Simulation summary

formula  symmetry  case  functional  remark  quadrupole coupling eQVzz/h of ¹⁴N [MHz]  net spin on the atom (in its Voronoi cell) [electrons]
β-trisilicon tetranitride  P63/m  antimony-for-silicon substitution, charge 0, spin 1/2, about Cs symmetry, nucleus: N with 2 Si at 1.67 to 1.70 Å and 1 Sb at 2.03 Å, 2.03 Å from the atom with the most spin, mean of 2 alike  r2SCAN on HSE06 geometries  this charge is never the stable one  -1.98  0.214